r2SCAN+rVV10 gives the (11-20) surface of Rh3NiGa2 in P-3m1 (6.3 Å film) a net magnetization of 0.3 μB/atom.
BEEF-vdW gives monoclinic CuPd3Fe in C2/m a net magnetization of 0.7 μB/atom.
GGA-PBEsol predicts that TaCo2Ga in Fm-3m has a net magnetization of 0.5 μB/atom.
HSE gives tetragonal Pt2SmGe2 in P4/nmm a net magnetization of 1.1 μB/atom.